At the r2SCAN meta-GGA level, Zn2GdNdAs2O2 (#99) (remark: 4f levels left out) shows a calculated band-gap energy of 1.30 eV.